Li2H2PCl [Amm2]; PBE+D3(BJ); calculated band gap 0.00 eV
niobium tungsten sulfide NbWS4 [Cm], -1.2% biaxial strain in the (100) plane; PBE+D3(BJ); maximum first-shell S–neighbour separation r_max 2.453 Å; out-of-plane strain normal to (100) 0.333 %
HfSi2N3 [I4/mmm]; MACE-MPA-0 (machine-learned potential); volume 10.5 Å3/atom
NiO2, sheet; PW91; valence band maximum below the vacuum level 8.21 eV